At the PET-MAD-S 1.6 (machine-learned potential) level, SnGeSi4N8 in Pm, #6 shows a Debye characteristic temperature from elastic data of 629.8 K.